Simulation summary

Q: What does r2SCAN+rVV10 give for Fe_1 on Ir(111)?
A: The nearest-neighbour distance to Ir at the saddle point for the most facile hop is 2.36 Å, the height above the topmost atom of the clean surface at the saddle point of the lowest-barrier hop is 1.88 Å, the Bader charge in the transition state (TS) of the easiest hop is 0.66 e and the absolute Hirshfeld spin moment of the adatom at the saddle point of the easiest hop is 3.51 μB.

Q: What does ωB97M-V/SMD//B3LYP-D4 with no outer waters give for aqueous [In(C6H4O2)3]³⁻ (distorted octahedral, singlet, ligand bound by 6 phenolic O; ligand, in any protonation state: catecholate)?
A: The Wiberg bond order of the In–O bond to the ligand's phenolic group is 0.37.

Task: estimate the DFT (r2SCAN) result for a Ga atom (with a share of the trapped electrons; neighbours O at 1.90, 1.96 and 2.08 Å; nearest metal In at 2.66 Å; 1.69 Å from the defect) at an O vacancy holding one H (charge -1; as H on metal; the missing O was bonded to 1 In and 2 Ga; nearest metals Ga at 1.7 Å, In at 1.9 Å, Ga at 2.1 Å, Ga at 3.1 Å and Ga at 3.6 Å) in amorphous In-Ga oxide (In:Ga = 1:5) (remark: such values missed their lab check; a learned potential made the glass; metals trap two of the electrons, and in HSE06 such forms are almost never as stable as charge +1).
Answer: NQCC C_Q for Ga-71 -37.5 MHz and quadrupolar asymmetry 0.43

Q: What does r2SCAN+rVV10 give for Bi_1 on Ru(0001) (remark: this method missed its lab check on metal adatoms)?
A: The adatom adsorption energy E_ads (gas-phase atom as zero, negative if bound) is -4.301 eV.

Q: What does HSE06//r2SCAN+rVV10 give for the reaction OH(surface) + 1/2 Br2(g) → Br(surface) + 1/2 O2(g) + 1/2 H2(g) on hydroxylated rutile SnO2(110), with 4.7 terminal OH and 4.7 bridging OH per nm², after replacing 4.7 OH per nm² by Br (1.29 nm² cell) (remark: not checked against measurements; sensitive to the slab's thickness)?
A: The average reaction energy from zero to this coverage is 1.80 eV.

Q: What does rev-vdW-DF2 give for Cl loss from adsorbed AlCl₂ to give AlCl* and Cl* on the Al/Co termination of CoAl(110) after preadsorption of 5.5 P atoms nm⁻² (periodic surface cell of 0.91 square nanometres) (remark: this method missed its lab check on clean surfaces' barriers; the program warned about an electronic state; the saddle has no imaginary mode on a rigid slab; the surface itself rearranges)?
A: The activation energy from the adsorbed reactant is 1.00 eV.

Task: estimate the DFT (r2SCAN) result for P at the Σ5 (310)[001] symmetric tilt grain boundary in bcc W (most stable interstitial site, one solute atom per 0.79 nm²) (remark: this method missed its lab check).
Answer: segregation energy relative to a substitutional site in bulk W (negative = favorable segregation) -2.84 eV

Q: What does BEEF-vdW + harmonic transition-state theory on rescaled rev-vdW-DF2 geometries and vibrations give for inward N diffusion at Ti(0001) (nitrogen at 1.9 atoms per nm², moving from its lowest energy minimum at depths up to 2.15 Å to its lowest at depths of 2.15 to 4.3 Å) (remark: the same calculation in rev-vdW-DF2 missed its lab check; magnetic, but relaxed without spin)?
A: The log₁₀[k(200 °C)/s⁻¹] is -4.0, the log₁₀[k(300 °C)/s⁻¹] is -1.0 and the log₁₀[k(400 °C)/s⁻¹] is 1.1.

Q: What does optB88-vdW//rev-vdW-DF2 give for the reaction Ti(N(CH3)2)3(Cp)* → Ti(CH3NCH2)(N(CH3)2)2(Cp)* + H* on Si-terminated C54-TiSi2(111) precovered with 13.2 H per nm² (periodic surface cell of 1.82 square nanometres) (remark: the same calculation in rev-vdW-DF2 missed its lab check on clean surfaces' barriers; the surface itself rearranges; the layer rearranges into a lower form than its reference; the layer has a lower arrangement that the search missed; counts from the reactant's rearranged layer; the top may be too high, as its layer is in a higher form than the reactant's; the search may have missed a lower arrangement of the layer; may include a further rebuilding of the surface; no saddle, and the path may rise further)?
A: The activation energy along the proposed path, from the adsorbed reactant is 1.13 eV.

Q: What does PBEsol ΔSCF on r2SCAN+rVV10 geometries give for a surface Cu atom (bonded to H and 9 Cu; level with the adsorbate-free surface's top heavy atom; one of 2 alike) beside the adsorbed product of the step OH* → O* + H* (earlier: OH is adsorbed alone) on bare Cu(111) (coverage 1.14 per nm²) (remark: the product may have lower forms)?
A: The Cu 2p3/2 BE (vs. EF, one-point calibration to experiment) is 932.73 eV and the ΔEB(Cu 2p3/2) relative to the substrate line is -0.08 eV.

Q: What does r2SCAN+rVV10 with HSE06 band edges give for molybdenum replacing aluminum in ordered AlSb₀.₅As₀.₅ in P4̄m2, No. 115 (ordered alloy, under the most favorable growth conditions for the defect, Δμ_Mo = -0.18 eV and Δμ_Al = -0.48 eV relative to the elemental phases) (remark: not checked against measurements)?
A: The energy of formation for net charge +1 with the electron chemical potential at the VBM is 1.92 eV, the energy of formation for net charge 0 with the electron chemical potential at the VBM is 2.61 eV, the energy of formation for net charge -1 with the electron chemical potential at the VBM is 4.09 eV, the energy of formation for net charge -2 with the electron chemical potential at the VBM is 6.10 eV and the ΔHf (EF = E_VBM + Eg/2) is 2.58 eV.

Task: estimate the rev-vdW-DF2 result for an ordered monolayer of the sulfonic acid C10H5F17O3S (R-SO3H → RSO3* + ½ H2, R = 1H,1H,2H,2H-perfluorodecyl) on bare (111)-oriented gold surface (3.43 molecules per square nanometre, with 1 in the computational cell) (remark: not checked against measurements; without the herringbone reconstruction).
Answer: reaction energy per molecule relative to the uncoated surface and gas-phase molecules (negative = favorable) -0.83 eV, area-normalised energy of reaction between the uncoated substrate and the vapour (negative when exothermic) -2.9 eV/nm² and substrate workfunction (WF) before SAM deposition 5.47 eV

Task: estimate the HSE06 on r2SCAN geometries result for rutile GeO₂ (P42/mnm) doped with Ti on 6.25% of the Ge sites (2.2×10²¹ cm⁻³) (neutral dopants in a periodic supercell, undoped r2SCAN lattice parameters, without SOC) (remark: not checked against measurements).
Answer: mean energy of the third-lowest Ti d level in the conduction band (above the valence band edge) 7.22 eV, bottom of the third-lowest Ti d level in the conduction band (above the valence band edge) 7.14 eV, top of the third-lowest Ti d level in the conduction band (above the valence band edge) 7.28 eV, filling of the third-lowest Ti d level in the conduction band 0.0 % and share on Ti of the third-lowest Ti d level in the conduction band 40 %

Q: What does r2SCAN+rVV10 give for free-standing monolayer 1H-MoSe2 with one Se vacancy in the upper face (80 sheet atoms per periodic cell)?
A: The total spin magnetic moment is 0.00 μB, the radius of the widest straight channel through the sheet (to the nuclei) is 1.83 Å and the largest displacement of an atom as the defect relaxes is 0.16 Å.

Task: estimate the r2SCAN on HSE06 geometries result for the fluorine–oxygen complex (F_O–O_N) in Si₂N₂O in Cmc2₁, No. 36 (charge +1, spin 1/2, about C1 symmetry, nucleus: Si with 2 N at 1.71 Å and 1 O at 1.86 Å, with the most spin) (remark: this charge is never the stable one; the isotropic part lacks core polarization).
Answer: ²⁹Si a_iso -1390 MHz and silicon-29 dipolar hyperfine coupling constant (A∥ − A_iso)/2 -57.6 MHz

Q: What does r2SCAN+rVV10 give for the reaction ZnEt* → Zn* + Et* (further dissociation; following ZnEt2 → ZnEt* + Et*; the grafted Zn is bonded to three Ta of the surface) on bare Ta(110) facet (1.23 nm² simulation cell)?
A: The transition-state interatomic distance of the Zn–C bond broken in the reaction is 2.22 Å and the minimum possible magnitude of the imaginary frequency at the saddle point is 63 cm-1.